Calculated properties

silicon dangling bond with three silicon back bonds near the interface of HfO2 on SiO2/Si(001), 0.7 Å into the Si from interface 4, the lower (001) face of Si against SiO2 by hybrid DFT (HSE06) (remark: one site in one model) => net spin moment (charge state -1) 0.00 μB, length of the Si atom's shortest bond, to Si (charge state -1) 2.354 Å, intrinsic atomic orbital (IAO) charge of the Si atom (charge state -1) -0.34 e
amorphous indium gallium zinc oxide with an atomic ratio of In:Ga:Zn = 2:2:1, O atom (bonded to 2 In, 1 Ga and 1 Zn at 1.92 to 2.29 Å), defect-free, quenched sample 5 by DFT (r2SCAN) (remark: such values missed their lab check; a learned potential made the glass) => quadrupole coupling C_Q of ¹⁷O -2.42 MHz, field-gradient asymmetry η 0.86
hexagonal BN [P63/mmc, no. 194], cleavage on the (10-10) plane, layered hexagonal structure, cut between atomic planes 1.44 Å apart, with B and N outermost on both sides by r²SCAN+rVV10 => largest atomic magnetic moment (at a rigid opening of 1.4 Å) 0.32 μB, largest atomic magnetic moment (at a rigid opening of 1.9 Å) 0.48 μB, largest atomic magnetic moment (at a rigid opening of 2.6 Å) 0.54 μB, largest atomic magnetic moment (at a rigid opening of 3.6 Å) 0.54 μB, largest atomic magnetic moment (rigidly separated, far apart) 0.55 μB
aqueous half-reaction [Fe(CN)3(H2O)3] + e⁻ ⇌ [Fe(CN)3(H2O)3]⁻, ligand, in any protonation state: cyanide by r²SCAN-D4/SMD//B3LYP-D4 with no outer waters and a literature proton hydration energy (remark: the same calculation in ωB97M-V/SMD missed its lab check; the method's mean absolute error on like measurements is 0.26 V; a species may have a lower form) => standard reduction potential vs SHE -0.15 V
SiH2I2 on amorphous Al2O3 with 7.2 OH/nm², coverage 0.90 per nm², intact by rev-vdW-DF2//r²SCAN+rVV10 (remark: not checked against measurements; partly dissociated, with a bond stretched by over 18%; one small patch, and a learned potential made the glass; the surface is metastable, as it has a lower form; a bond of the surface opens) => adsorption energy (negative if bound) -1.15 eV
CCO adsorbed on O-precovered Rh(211) with 5.6 O atoms per nm², 1.07 nm² cell by optB88-vdW//rev-vdW-DF2 (remark: the same calculation in rev-vdW-DF2 missed its lab check on clean surfaces; the search may have missed a lower arrangement of the layer) => formation energy (against CH4(g), H2O(g) and H2(g)) 2.87 eV, change in adsorption energy from the clean surface (positive if weaker) 0.35 eV
cubic Si [Fd-3m, no. 227], Ge on Si's site at the intrinsic stacking fault on (111), charge 0 by r²SCAN (VASP) => relaxation volume (far from the fault) 2.1 Å³
a shorted capacitor of wurtzite Al0.67Sc0.33N (0001) between Ti-ended TiN(111) electrodes, 8 cation planes thick, ordered alloy with zigzag chains of the rarer cation, at -1% biaxial strain, rock-salt TiN strained to fit the film, abrupt single-domain model by r²SCAN+rVV10 (remark: not checked against measurements) => mean out-of-plane polar cation-anion offset in the bulk 0.54 Å